DFT results

compound	system	theory	remark	substrate–adsorbate bond distance d(F–Hf) [Å]
Si(100)-(2×1):F with F–Si–Si–F dimers	surface F atom (bonded to Hf of the adsorbate; 0.7 Å above the adsorbate-free surface's top heavy atom) beside reacted HfCp(NMe2)3 (split into C9H17FHfN2 (with F from the slab, with no bond to the surface) and C2H6N (on Si)), coverage 0.85 per nm²	r2SCAN+rVV10	other products may be lower	1.99